B2GP-PLYP-D3(BJ)//ωB97X-D3(BJ) gives the gas-phase dissociative electron attachment e⁻ + SiF(OEt) → Si(OEt)⁻ + F (remark: not checked against measurements) a minimum energy thermochemically required for the reaction at 0 K of 6.08 eV.
r2SCAN+rVV10 predicts that CaTiO3 in the perovskite structure with 1 Ga and 1 F substituting for Ti and O, respectively, per 8 f.u. (stress-free P1 cell, most stable ordering found, pseudocubic frame with a ≤ b ≤ c) (remark: not checked against measurements) has a lattice parameter a of 3.793 Å, a lattice parameter b of 3.805 Å, a unit-cell dimension c of 3.834 Å, a volume per formula unit of 55.32 Å^3, an average M–X–M angle between connected octahedra of 153.8 degrees and a maximum lattice angle deviation from 90° of 1.0 degrees.
optB88-vdW//rev-vdW-DF2 predicts that the reaction Al(Me-amd)(CH3)* → Al(CH3)* + Me-amd* on Al-terminated θ-CuAl2(001) (Me-amd: N,N'-dimethylacetamidinate) (remark: this method puts whole depositions too far uphill) has a reaction energy E_rxn, non-interacting separate adsorbates of 0.40 eV.
harmonic transition-state theory on r2SCAN+rVV10//rev-vdW-DF2 gives the decomposition of chemisorbed or physisorbed CH3CH2CH2CH to surface-bound CH3CH2CH2C and H on Ni/Si-terminated NiSi(111) (remark: the same calculation in rev-vdW-DF2 missed its lab check on barriers) a log10(kf/s⁻¹) at 200 °C of 1.9, a log10(kf/s⁻¹) at 300 °C of 3.9, a log10(kf/s⁻¹) at 400 °C of 5.3 and a log10(k_rev/s⁻¹) at 300 °C, per site at unit coverages of 2.5.
transition-state theory on r2SCAN+rVV10 gives methoxo(methyl)bis(methylcyclopentadienyl)hafnium adsorbed on a full inhibitor layer of bis(dimethylamino)dimethylsilane (bound by SiMe2(NMe2)2 + H* → SiC4H12N* + C2H7N; 2.1 per nm²), less one molecule per cell, on a-SiO2 (4.1 OH/nm²) (1.45 nm² of surface per supercell) (remark: not checked against measurements; one patch of a glass that a learned potential made; the reference layer relaxed to a lower form; the slab has a lower form; with estimated vibrations) a molecular desorption activation energy from the local Arrhenius slope at 250 °C of 0.82 eV, a lg(A/s⁻¹) for desorption of the undissociated molecule, T = 250 °C of 18.8, a log10 of the rate constant for non-dissociative desorption in s⁻¹ at 150 °C of 9.0, a log10 of the rate constant for non-dissociative desorption in s⁻¹ at 250 °C of 10.9 and a log10 of the rate constant for non-dissociative desorption in s⁻¹ at 350 °C of 12.1.
PBE0-D3(BJ)//ωB97X-D3(BJ) predicts that the gas-phase dissociative electron attachment e⁻ + GeH(NMe2) → GeH + NMe2⁻ (remark: not checked against measurements) has a minimum energy thermochemically required for the reaction at 0 K of 2.83 eV.
B3LYP-D4/C-PCM with no outer waters predicts that [Ru(H2PO4)2(H2O)4]+ (solvent: water) (octahedral, doublet, ligand bound by 2 phosphoryl O, protonated at phosphoryl O ×4; ligand, in any protonation state: phosphate) has a shortest bond length from Ru to the ligand's phosphoryl O of 1.996 Å, a longest bond length from Ru to the ligand's phosphoryl O of 2.022 Å, a shortest Ru–O(water) distance of 2.065 Å and a maximum Ru–O distance to coordinated water of 2.096 Å.
a collision-limit estimate on r2SCAN-D4//PBE0-D3(BJ) predicts that the gas-phase reaction SiCl3(OtBu) → SiCl3 + OtBu (remark: not checked against measurements) has a log10 of an upper bound on the high-pressure rate constant in s⁻¹ at 200 °C of -31.0, a log10 of an upper bound on the high-pressure rate constant in s⁻¹ at 300 °C of -22.1 and a log10 of an upper bound on the high-pressure rate constant in s⁻¹ at 400 °C of -15.9.
PBEsol on r2SCAN+rVV10 geometries predicts that perovskite SrTiO3 with 1 Mg for Ti and 2 Nb for Ti in 8 formula units (lowest arrangement found, stress-free, space group P1, pseudocubic axes a ≤ b ≤ c) (remark: not checked against measurements; its symmetry isn't settled) has an average BEC of O along a of -3.01 e, a mean Born effective charge Z*bb of O of -3.00 e and an average c-axis Born charge of oxygen of -2.97 e.
r2SCAN predicts that a substrate-free layer, 1.12 nm thick, parallel to the (110) plane of Mo (#229) (slab of 5 atomic layers, ordered Cl adlayer (7.1 atoms/nm²) on the top surface, 300 K, transport along [001]) (remark: not checked against measurements; the adsorbed atoms are so close that they probably repel and overlap) has a ballistic electrical conductance per unit width with a rigid -0.2 eV shift of the Fermi level of 14.8 G₀/nm, a ballistic electrical conductance per unit width with a rigid -0.1 eV shift of the Fermi level of 13.5 G₀/nm, a ballistic electrical conductance per unit width with a rigid +0.1 eV shift of the Fermi level of 13.3 G₀/nm and a ballistic electrical conductance per unit width with a rigid +0.2 eV shift of the Fermi level of 15.4 G₀/nm.
HSE06 on r2SCAN geometries predicts that an O atom (of a hydroxyl; neighbours Ga at 1.96 Å (which has 5 O), In at 2.15 Å (6 O); H at 0.995 Å; 1.0 Å from the defect) at interstitial H (charge +1; as a hydroxyl; nearest metals Ga at 2.4 Å, Ga at 2.5 Å, In at 2.5 Å, Ga at 2.8 Å and Ga at 2.9 Å) in amorphous indium gallium oxide with an atomic In:Ga ratio of 1:5 (remark: such values missed their lab check; a learned potential made the glass) has a nuclear quadrupole coupling constant C_Q of ¹⁷O of 5.44 MHz and an electric-field-gradient (EFG) asymmetry η of 0.69.
B3LYP-D4/C-PCM gives the transition state in the aqueous oxidation of the Si-H bond of SiH(SiH3)2-H (a cluster model of silicon) by H2O2 with HCl (3 further explicit waters, etchant at 1 mol/L, its parts already together, one-step oxidation; at this point: Si-O forms, H-O forms, Si-H breaks, O-O breaks and H transfer) a Si–H_LG distance (LG: leaving group) of 1.577 Å, an imaginary frequency magnitude of 804 1/cm, a length of the forming Si–O bond of 2.936 Å and a ∠(forming bond, bond to LG) of 11 degrees.
r2SCAN predicts that an O atom (bonded to 2 In and 1 Zn; 1.73 Å from the defect) at interstitial H (charge -1; as a hydroxyl; nearest metals Zn at 2.6 Å, In at 2.6 Å, In at 2.7 Å, Ga at 3.0 Å and In at 3.4 Å) in a-InGaZnO4 model prepared by cooling at 270 K/ps (remark: such values missed their lab check; a learned potential made the glass; metals trap two of the electrons, and in HSE06 such forms are almost never as stable as charge +1) has a nuclear quadrupole coupling constant C_Q of ¹⁷O of 3.11 MHz and an electric-field-gradient (EFG) asymmetry η of 0.61.
ωB97M-V//ωB97X-D3(BJ) predicts that gaseous PH2(NEt2) (name: (diethylamino)phosphine) (remark: not checked against measurements) has a vertical ionisation energy (VIE) of 8.46 eV and an ionization energy (adiabatic) of 7.63 eV.
transition-state theory on HSE06-D3(BJ)//r2SCAN+rVV10 gives the reaction O-H* + PH2(tBu) → O-PH2* + isobutane (PH2(tBu) = (tert-butyl)phosphine) on a-Al2O3 (7.2 OH/nm²) (1.11 nm² slab cell, gas phase at 10 Pa) (remark: r2SCAN+rVV10 missed its lab check on sticking probabilities; one patch of a glass that a learned potential made; other bonds change too; the slab has a lower form; with estimated vibrations) a base-10 logarithm of the per-site net rate in s⁻¹ at 150 °C, assuming no competing reactions of -23.3, a base-10 logarithm of the per-site net rate in s⁻¹ at 250 °C, assuming no competing reactions of -18.8, a base-10 logarithm of the per-site net rate in s⁻¹ at 350 °C, assuming no competing reactions of -15.8 and a base-10 logarithm of the per-site net rate in s⁻¹ at 450 °C, assuming no competing reactions of -13.5.
PBEsol predicts that the Sr3Zr2O7 member of the Ruddlesden-Popper homologous series ((001) film at +2% biaxial strain, space group Cmc21) (remark: not checked against measurements) has a minimum Γ-point optical phonon wavenumber (24-atom cell, without LO/TO splitting) of 76 1/cm and an ω_max(Γ) (optical modes, 24-atom cell, no LO-TO splitting) of 736 1/cm.
r2SCAN+rVV10 gives paired Al_Hf and V_O at the 180° DW on (010) in o-HfO2 (Pca2_1) (Pbca-type DW (tetragonal-mode reversal, no polar-layer shift), charge state +1, complex at (0, 0, 0) and (-0.25, -0.25, 0.25) of the nonpolar parent, 3-coordinate O site, 53 Å² of DW per complex, DW migration with O crossing the cation plane) (remark: not checked against measurements) a barrier to domain-wall motion in the defect-free reference, same wall area of 0.826 eV.
rev-vdW-DF2 predicts that Ir(CH2CHCH2)* + O* -> Ir(CH2CHCH)* + OH* on Ir (111) (remark: this method puts whole depositions too far uphill) has a reaction energy E_rxn, non-interacting separate adsorbates of 0.53 eV.
HSE06 predicts that freestanding 1T-SnSe2 monolayer with one Se adatom (remark: not checked against measurements) has a binding energy of the free neutral atom to the sheet (positive if bound) of 1.54 eV.
ωB97M-V//ωB97X-D3(BJ) gives the gas-phase dissociative ionization e⁻ + ZrF4(CO) → ZrF3(CO) + F⁺ + 2 e⁻ (remark: not checked against measurements) a minimum energy thermochemically required for the reaction at 0 K of 23.94 eV.
PW6B95-D3(BJ)//ωB97X-D3(BJ) gives the reactant complex of the gas-phase reaction Si(CH3)3(NHSi(CH3)3) + Si(OH)(OSiH3)3 → Si(CH3)3(OSi(OSiH3)3) + Si(CH3)3(NH2) (singlet; second reactant: a molecular model of a lone silanol; surface modeled: silica) (remark: not checked against measurements) a H(298 K) − ΣH(free reactants, 298 K) of -42.6 kJ mol⁻¹.
rev-vdW-DF2//r2SCAN+rVV10 predicts that the reaction C (second layer) + Si (top layer) → C (top layer) + Si (second layer) (direct exchange between the top two layers; the two bonded atoms swap places directly, with no adatom or vacancy to help) on clean Si(001)-2×1, strained by −1.5% in its plane (2.29 nm² cell) (remark: not checked against measurements; a bare dimer is flat rather than buckled in some state) has an energy barrier of 2.18 eV and an Ea,rev of 2.34 eV.
DD-PBE0 on HSE06 geometries predicts that a C interstitial defect in diamond cubic Si (charge +1, spin 1/2, about C2v symmetry, nucleus: Si with 4 Si at 2.34 to 2.36 Å, 3.29 Å from the atom with the most spin, mean of 4 alike) (remark: the isotropic part lacks core polarization) has an isotropic ²⁹Si hyperfine parameter A_iso of -22.5 MHz and an anisotropic ²⁹Si hyperfine constant b (A∥ = a + 2b) of -5.00 MHz.
r2SCAN predicts that interstitial O in amorphous In-Ga-Zn oxide (In:Ga:Zn = 2:3:1) (at a site where it rests at charge 0 as a peroxide ion, with O bonded to Ga at 1.95 Å, In at 2.11 Å, and O bonded to Ga at 2.09 Å, In at 2.17 Å, In at 2.27 Å) (remark: a learned potential made the glass; not checked against measurements, and a related check on crystals missed; one site in one model) has an ε(2-/0) − Ev of 0.61 eV.